Q: What does r2SCAN give for La₃Ni₂C₆ (I4/mmm, tetragonal)?
A: The density of states within about 0.4 eV of the Fermi level is 0.692 states/eV per atom.

Q: What does vdW-DF give for Zr₈Co₂N (C2/m, monoclinic) (remark: doubtful: the average over energy may be far from the value at the Fermi level itself, and can even change the other way)?
A: The density of states within about 0.4 eV of the Fermi level is 0.949 states/eV per atom.

Task: estimate the TM result for Nb₄GaS₈ (F4̄3m, cubic) (at 8 GPa).
Answer: density of states within about 0.4 eV of the Fermi level 0.458 states/eV per atom

Task: estimate the HLE17 result for C₁₈H₁₂N₂Se₂ (P1̄, triclinic).
Answer: density of states within about 0.4 eV of the Fermi level 0.068 states/eV per atom

Task: estimate the PBEsol result for Ta₆Te (C2/c, monoclinic).
Answer: density of states within about 0.4 eV of the Fermi level 0.691 states/eV per atom, shear modulus (Hill average) 50.15 GPa, Young's modulus (Hill average) 135.7 GPa, Poisson's ratio (Hill average) 0.353, longitudinal speed of sound in a polycrystal 3.840 km/s and transverse speed of sound in a polycrystal 1.831 km/s

Q: What does TASK give for Ag₈In₃Sn (R3m, rhombohedral)?
A: The density of states within about 0.4 eV of the Fermi level is 0.312 states/eV per atom.

Task: estimate the rMS-RPBEl result for Nb₅Ir₇ (Pmm2, orthorhombic) (+2.4% uniaxial strain along [010]).
Answer: density of states within about 0.4 eV of the Fermi level 0.805 states/eV per atom

Task: estimate the HSE06 result for CrPt₂Cd (P4/mmm, tetragonal) (on the lattice of CrPt2Ag).
Answer: density of states within about 0.4 eV of the Fermi level 0.449 states/eV per atom and largest spin moment on one atom 3.274 μB

Task: estimate the r2SCAN+rVV10 result for L12 CrPd₃ (-0.8% biaxial strain in the (001) plane).
Answer: density of states within about 0.4 eV of the Fermi level 1.076 states/eV per atom, largest spin moment on one atom 3.516 μB, energy relative to the unstrained cell 0.964 meV/atom and mean in-plane stress, positive in tension -1.422 GPa

Task: estimate the rev-vdW-DF2 result for ZrMo₃Se₂Te₆ (P3m1, trigonal).
Answer: density of states within about 0.4 eV of the Fermi level 0.319 states/eV per atom

Task: estimate the MS0 result for AlGaNAs (Pmm2) (Pmm2 order with 67% unlike pairs).
Answer: density of states within about 0.4 eV of the Fermi level 0.110 states/eV per atom and energy relative to the Pmm2 order with 44% unlike pairs -7.039 meV/atom

Q: What does SG4 give for SnPt₃Te₈ (P3̄m1, trigonal) (+1% biaxial strain in the (0001) plane)?
A: The density of states within about 0.4 eV of the Fermi level is 0.402 states/eV per atom.